First-principles data

Compound & Symmetry & Functional & Enthalpy of formation [eV atom⁻¹] \\
\hline
Al9 Ho11 Ni4 & Cmmm & r2SCAN & -0.53 \\
Ag1 Bi2 Y1 & P4/nmm & r2SCAN & -0.51 \\
Ag2 Al1 O4 Sc1 & P3̄m1 & HSE06 & -2.14 \\
Ba1 Cu2 Ge1 & Pmmn & r2SCAN & -0.30 \\
FeIn(BO3)2 & R-3 & r²SCAN+U & -2.28 \\
Sm(OH)2Cl & Pnma & HSE06+D3 & -2.28 \\
Cu2 O5 V1 & C2/m & r²SCAN+U & -1.35 \\
Nd2 Rh4 Sn3 & Cmce & r2SCAN & -0.78 \\
MgCuAs & Pnma & r2SCAN & -0.44 \\
Mn1 Sc2 Se4 & Fd3̄m & r2SCAN & -1.68 \\
F1 Na1 O6 Sr1 Ta2 & Imma & r2SCAN & -3.26 \\
double perovskite Sr₂CaWO₆ & P2₁/c & r2SCAN & -3.06 \\
Ag1 Sb4 Te7 & P3̄m1 & HSE06+D3 & -0.12 \\
O1 Sc3 Zn3 & Fd3̄m & r2SCAN & -1.24 \\
Ge2 Os2 Th1 & I4/mmm & rev-vdW-DF2 & -0.42 \\
melilite-type Na₂LiBe₂F₇ & - & r²SCAN+rVV10 & -3.33 \\